Calculated properties

When a Ga atom (bonded to 4 O; 3.52 Å from the defect) at an O vacancy (charge 0; the missing O was bonded to 1 In and 3 Ga; nearest metals Ga at 1.4 Å, In at 2.0 Å, Ga at 2.3 Å, Ga at 2.6 Å and Ga at 3.5 Å) in amorphous In-Ga-Zn oxide (In:Ga:Zn = 1:2:1) is calculated with HSE06 on r2SCAN geometries (remark: such values missed their lab check; a learned potential made the glass), the ⁷¹Ga quadrupolar coupling constant C_Q is 10.7 MHz.

When bulk GaAs (F-43m) in which 1.56% of the gallium sites are occupied by hafnium (impurity density 3.4×10²⁰ cm⁻³) (neutral dopants in a periodic supercell, undoped r2SCAN lattice parameters, without SOC) is calculated with r²SCAN (remark: not checked against measurements; dopant states pin the Fermi level, so the carrier count is an estimate), the magnetic moment per dopant atom is 0.87 Bohr magnetons, the on-site magnetic moment of hafnium is 0.38 Bohr magnetons and the magnetic moment on the atoms neighboring Hf is -0.03 Bohr magnetons.

When the Y-F pair (Y_Zr–F_O) in monoclinic ZrO2 (space group No. 14) (most stable configuration of each charge state) is calculated with HSE (remark: the supercell may bias an open shell's anisotropy; unreliable, as a carrier is only weakly bound; not checked against measurements), the lowest principal value of the force dipole tensor at defect charge q = -1, Fermi level at the top of the valence band (positive when it dilates the crystal) is 7.3 eV, the elastic dipole P_mid (intermediate eigenvalue, positive for outward expansion of the crystal), charge -1, E_F = VBM is 8.8 eV and the highest principal component of the elastic dipole tensor, P_max (charge state -1, Fermi level at the valence band maximum, positive for expansion of the host) is 13.5 eV.

We ran r2SCAN on HSE06 geometries on the Be-Fe pair (Be_i–Fe_Ga) in wurtzite GaN (charge +2, spin 5/2, about Cs symmetry, nucleus: Ga with 4 N at 1.93 to 1.95 Å, 3.21 Å from the atom with the most spin, mean of 2 alike) (remark: the isotropic part lacks core polarization; in a test radical the isotropic part was over 25% off the all-electron value) and found that its ⁶⁹Ga isotropic hyperfine coupling is 7.62 MHz and its ⁶⁹Ga anisotropic hyperfine parameter b (A∥ = a + 2b) is 1.20 MHz.

When bulk ZnTe (F-43m) in which 1.56% of the tellurium sites are occupied by chlorine (impurity density 2.8×10²⁰ cm⁻³) (periodically arranged neutral impurities, cell dimensions from r2SCAN+rVV10 for the undoped crystal, no spin-orbit interaction) is calculated with LAK on r2SCAN geometries (remark: not checked against measurements; the conduction band edge is ill-defined), the shift with doping of the lowest-lying state of the split conduction band minimum (CBM) is -0.273 eV, the Bloch spectral weight of the lowest-lying level of the split CB edge is 48 %, the energy of the second-lowest split conduction-band-edge level in the doped crystal relative to the undoped edge is 0.106 eV and the spectral weight of the second-lowest CBM-derived level is 46 %.

We ran PBEsol (partly with r2SCAN force constants) + T-matrix and Boltzmann transport on a Cu interstitial defect (Cu_i) in cubic GaSb (charge state +1, free-carrier scattering neglected, defect concentration 1 × 10²⁰ cm⁻³) (remark: the same calculation in r2SCAN missed its lab check on dopants that give free carriers; the defect's scattering is probably a little low; the host's gap nearly or wholly closes in this functional) and found that its average rate of phonon scattering by defects at 0.5 THz is 0.041 ns⁻¹, its average rate of phonon scattering by defects at 1 THz is 2.1 ns⁻¹, its average rate of phonon scattering by defects at 1.5 THz is 34 ns⁻¹, its average rate of phonon scattering by defects at 2 THz is 43 ns⁻¹ and its average rate of phonon scattering by defects at 3 THz is 83 ns⁻¹.

When a shorted capacitor of polar (Pca21) ZrO2 (111) between Ru(0001) electrodes (6 cation planes thick, hcp Ru strained to fit the film, abrupt single-domain model, polarization counted from cubic fluorite, with 1/2 O removed and 1/2 N added for each outermost cation at its top interface, polarized away from the top interface, at the interface that the polarization points away from) is calculated with r2SCAN+rVV10 (remark: not checked against measurements), the distance between the film's outermost cation plane and the first electrode plane is 2.76 angstrom, the corrugation of the electrode plane nearest the film is 0.21 angstrom, the net charge of the nearer electrode half by Bader partitioning, normalised to interface area is 2.19 e/nm², the ⟨q_Bader⟩ of the film's outermost N atoms is -1.29 e, the ⟨q_Bader⟩ of the film's outermost O atoms is -1.29 e and the height of the film's outermost N atom relative to its last cation plane is 1.47 angstrom.

When the decomposition of surface-bound SiH2I2 to surface-bound SiHI2 and H on Si-terminated PtSi(011) (b < a < c) bearing an Pt precoverage of 17.7 per nm² (cell cross-section 1.58 nm^2) is calculated with RPBE//rev-vdW-DF2 (remark: an adsorbed state may be short-lived; it may split as it lands; the saddle is mainly another motion than the bond's breaking), the E_a from the adsorbed reactant is 0.04 eV.

When an O atom (bonded to 4 In; 3.40 Å from the defect) at an O vacancy holding one H (charge +1; as H on metal; the missing O was bonded to 4 In; nearest metals In at 2.0 Å, In at 2.3 Å, In at 2.4 Å, In at 2.5 Å and In at 3.3 Å) in amorphous In-Ga-O with In:Ga = 2:1 is calculated with r²SCAN (remark: not checked against measurements; a learned potential made the glass; includes a lasting rearrangement of the glass; without the cell's charged background, about 0.2 eV higher per unit of positive charge; with the core hole its sign may differ), the initial-state O 1s core-level binding energy shift relative to the O average in the defect-free film is 0.01 eV and the change in the atom's initial-state O 1s binding energy on introducing the defect is 0.11 eV.

When SiH3(NMe2) adsorbed on α-cristobalite SiO2(101) with 4.9 Cl per nm² (adsorbed without dissociation, 0.61/nm²) is calculated with rev-vdW-DF2//r2SCAN+rVV10 (remark: not checked against measurements), the adsorption energy, negative when adsorption is favourable is -0.32 eV.

We ran transition-state theory on HSE06-D3(BJ)//r2SCAN+rVV10 with a CCSD(T) cluster correction on the etch step (*N)2(*NH)SiF + HF(g) + H2O(g) → (*N)2SiF2···*NH2 + H2O(g) (HF adding across the Si-N back bond (to *NH), with H2O as the proton's relay; biaxially strained by -2%) on NH2/NH-terminated β-Si3N4(0001) (6.0 NH2/nm², 6.0 NH/nm²) (supercell cross-section 1.44 nm²) (remark: r2SCAN+rVV10 missed its lab check on barriers; other bonds change too; the products lie above the transition state) and found that its log10 of the forward rate constant (s⁻¹) at 25 °C, starting from the adsorbed reactant is -13.8, its log10 of the forward rate constant (s⁻¹) at 250 °C, starting from the adsorbed reactant is -2.6 and its log10 of the forward rate constant (s⁻¹) at 600 °C, starting from the adsorbed reactant is 3.3.

We ran HSE on a vacancy of Ge next to a vacancy of O in α-quartz GeO2 (space group P3121) (charge +1, spin 1/2, about C1 symmetry, nucleus: O with 1 O at 1.45 Å and 1 Ge at 1.81 Å, part of the defect, 2.82 Å from the atom with the most spin) and found that its integrated p spin density inside the atomic PAW sphere is 0.012 electrons.

When gaseous Sc(NHMe)3 (name: tris(methylamido)scandium) is calculated with ωB97M-V without VV10//ωB97X-D3(BJ), the dipole moment μ is 0.42 D.

When the gas-phase oxygen transfer Rh(MeCp) + N2O → RhO(MeCp) + N2 is calculated with ωB97X-D3(BJ), the triplet-path activation entropy from the free reactants (298 K, 1 bar) is -149.6 J/(mol K) and the change in zero-point energy on going from the free reactants to the triplet transition state is -5.4 kJ/mol.

When cleavage along a (111) plane doped with Sc at Al sites in Al (space group No. 225) (Sc coverage 3.63 atoms nm⁻² or 1 per 4 primitive 1×1 cells of the plane, no net cell charge, cut through a 2.30 Å interlayer gap, Sc embedded in the bulk before separation) is calculated with r²SCAN (remark: estimated from the stress that remains), the out-of-plane expansion at the sheet is 0.21 angstrom.

We ran HSE on a silicon vacancy close to the Si(001)/Al2O3 interface (3.0 Å into the Si from interface 2, the lower (001) face of Si against Al2O3, at a site bonded to 4 Si) (remark: one site in one model; one charge is only metastable; includes a wider rearrangement of the stack; not converged with the cell's size; an unsure charge correction; this method missed its lab check; includes rebonding) and found that its configuration-coordinate difference ΔQ between the -2 and -4 charge states is 9.0 amu^½ Å.

We ran PBEsol + Kubo-Greenwood on randomly distributed Si vacancies in TiSi (space group No. 62) (Mott two-current model, 3.1 in every 100 lattice sites, equivalent to 6% of Si sites, spins initialized ferromagnetically, lattice vibrations neglected, direction-averaged) (remark: spin mixing could raise it; may be somewhat high, as the method gives the perfect crystal a resistivity too; the host has few or slow carriers, so it may be off severalfold; relaxed without spin) and found that its residual (zero-temperature) resistivity is 142 μΩ cm and its concentration-normalised residual resistivity of the defects is 45 μΩ cm per % of sites.

We ran B2GP-PLYP-D3(BJ)//ωB97X-D3(BJ) on the gas-phase dissociative ionization e⁻ + Hf(NHMe)(NMe2)3 → Hf(NHMe)(NMe2)2⁺ + NMe2 + 2 e⁻ (remark: not checked against measurements) and found that its thermochemical reaction threshold ΔE(0 K) is 9.41 eV.

When the reaction NiCp(NO)* → Ni(cyclo[CCHCHCHCH])(NO)* + H* on Al/Ni-terminated NiAl(110) precovered with 6.4 CH3 per nm² (0.94 nm² cell) is calculated with harmonic transition-state theory on r2SCAN+rVV10//rev-vdW-DF2 (remark: the same calculation in rev-vdW-DF2 missed its lab check on clean surfaces' barriers; the layer rearranges into a higher form than its reference, and a lower one may exist; may be too fast, as any rise to the separated fragments isn't counted), the log10(k_f/s⁻¹) at 200 °C is -8.3, the log10(k_f/s⁻¹) at 300 °C is -4.6, the log10(k_f/s⁻¹) at 400 °C is -1.9 and the log10 γ (reaction probability per gas-phase collision with the surface, no blocking by the layer, 300 °C) is -6.1.

When an O atom (in ClMoO2; bonded to Mo; accepting 2 H bonds from N; one of 2 alike) of the adsorbed product of the step N-H* + MoO2Cl2 → N-MoO2Cl* + HCl on θ-TaN(0001), with a full layer of NH in the places of the next N (surface coverage 1.12 nm⁻²) is calculated with r2SCAN on r2SCAN+rVV10 geometries (remark: an idealized termination; the program warned about the relaxation's electronic state; the product may have lower forms), the Bader effective charge of oxygen in the ground state is -0.88 e, the Bader charge on O in the core-hole state, including the charge of the hole is -0.62 e and the adsorbate's uptake of Bader electrons in response to core ionisation (overstates the charge transfer) is 0.77.

We ran r²SCAN on interstitial-type Zn defect near the boundary of non-crystalline Al2O3 on non-crystalline InGaZn4O7 (1.9 Å into the amorphous InGaZn4O7 from interface 1, bonded to 4 O at charge +2, Fermi level at the VBM of amorphous InGaZn4O7, against hcp Zn) (remark: one site in one model; includes a wider rearrangement of the stack; the defect moves or rebonds away from this site; not checked against measurements) and found that its formation energy for a defect charge of +2 is -2.95 eV.

When the reaction of SiH2I2 with (CH3)2NNH2 to form SiH2INHN(CH3)2 and HI in the gas phase is calculated with ωB97X-D3(BJ), the reaction entropy change ΔS at 298 K and a pressure of 1 bar is -22.5 J/(mol K) and the vibrational zero-point term in Δ_rH is -13.7 kJ/mol.

We ran RPBE on F at the Σ7 (0001) twist grain boundary in hcp Ru (A = 1.33 nm² per solute) (remark: the same calculation in r2SCAN missed its lab check) and found that its E_seg at the most favorable segregation site, relative to a substitutional site in bulk Ru (negative if bound) is -1.51 eV.

We ran r²SCAN on a substitutional Co impurity at the Nb site (Co_Nb) in B-Nb2O5 (space group No. 15) (remark: this charge state isn't settled) and found that its nearest-neighbour Co–O distance, charge state -2 is 1.86 angstrom and its Co dopant offset from the lattice site at q = -2 is 0.26 angstrom.

We ran rev-vdW-DF2 on atomic Al adsorbed on Al/Rh-terminated RhAl(110) precovered with 8.9 O per nm² (cell cross-section 1.01 nm^2) (remark: the surface itself rearranges; may include a further rebuilding of the surface) and found that its shortest bond between an Al atom of the adsorbate and an Al atom of the surface is 2.61 angstrom and its smallest bond length between Al of the adsorbate and Rh of the surface is 2.76 angstrom.

When a C atom (in C8H21N2Si; bonded to N and 3 C; one of 2 alike) of reacted SiH2(NHtBu)2 (split into C8H21N2Si (on Cu and O) and OH (with O from the slab, with no bond to the surface)) on bare Cu2O(111) (coverage 0.81 per nm²) is calculated with PBEsol ΔSCF on r2SCAN+rVV10 geometries (remark: its lab check passed, but had no case like this; another termination may be more stable; the surface is metastable, as it has a lower form; includes a rearrangement of the slab; other products may be lower), the C 1s core-level binding energy (CLBE, from the surface's pre-adsorption vacuum level, aligned to one measured peak) is 291.61 eV.

We ran RPBE//rev-vdW-DF2 on the reaction SiCl3* → SiCl2* + Cl* on Ni-terminated δ-Ni2Si(100) (axes b < a < c) precovered with 13.4 Si per nm² (cell cross-section 1.05 nm^2) (remark: the barrier may be too high, as the path starts above the reactants' lowest state; the saddle has no imaginary mode on a rigid slab; the surface itself rearranges) and found that its E_TS(covered) − E_TS(clean), both relative to the gas phase is 0.74 eV.

We ran r²SCAN on Ru replacing Ni at the Σ5 (210) symmetric tilt boundary about [001] in fluorite-structured NiSi2 (solute at the most compressed Ni site of the GB, 1 atom per 1.30 nm²) (remark: not checked against measurements) and found that its segregation energy relative to a substitutional site in bulk NiSi2 (negative = favorable segregation) is 0.75 eV.

When a Si atom (bonded to 3 Si at 2.34 to 2.40 Å and 1 As at 2.39 Å; bonded to the added As; 1.9 Å into the Si from the interface) at a Si dangling bond (backed by three Si, a model of the Pb1 centre) with As in place of the Si (charge 0; 0.5 Å into the Si from the interface) in a stack of SiO2 film on the Si(001) substrate is calculated with HSE (remark: one small model of the interface), the IAO partial charge on Si in the ground state is -0.01 e.

When silicon diffusion along the Σ5 (310)[001] symmetric tilt grain boundary in fcc rhodium is calculated with GGA-PBEsol (remark: the same calculation in r2SCAN missed its lab check), the energy penalty for substitutional occupancy by Si relative to its most stable state there is 0.00 eV, the relative energy of the substitutional Si–vacancy pair on Rh sites, referenced to the most stable Si state there is 1.32 eV and the interstitial or interstitialcy Si defect energy, with the most stable Si state there as zero is 0.08 eV.

We ran r²SCAN on an O atom (bonded to 3 Ga; 3.22 Å from the defect) at an O vacancy (charge +2; the missing O was bonded to 3 Ga; nearest metals Ga at 2.0 Å, Ga at 2.1 Å, Ga at 2.7 Å, Ga at 2.9 Å and Ga at 3.3 Å) in amorphous Ga-Zn-O with Ga:Zn = 5:1 (remark: such values missed their lab check; a learned potential made the glass; includes a lasting rearrangement of the glass) and found that its electric quadrupole coupling constant C_Q of the O-17 nucleus is 5.71 MHz and its quadrupolar asymmetry parameter η_Q is 0.34.

When interstitial H near the HfO2/Si(001) interface (0.2 Å into the Si from interface 1, the upper (001) face of Si against HfO2, bonded to 1 O at charge +1, bonded to 2 Hf at charge -1) is calculated with TASK (remark: one site in one model; one charge is only metastable; its depth differs with its charge; the same calculation in HSE06 missed its lab check), the E_t − E_v (+1/-1), Si is 1.16 eV.